crystal	case	functional	remark	electric quadrupole coupling constant C_Q of the O-17 nucleus [MHz]	quadrupole asymmetry parameter η
amorphous InGaZnO4	O atom (neighbours Ga at 1.82 Å (which has 4 O), Zn at 1.92 Å (4 O), Zn at 2.01 Å (4 O); 3.04 Å from the defect) at an O vacancy holding two H (charge 0; as two H on metals; the missing O was bonded to 1 Ga and 3 Zn; nearest metals Zn at 1.7 Å, Zn at 1.9 Å, Zn at 2.5 Å, Ga at 3.1 Å and In at 3.4 Å)	LAK on r2SCAN geometries	such values missed their lab check; a learned potential made the glass	4.65	0.82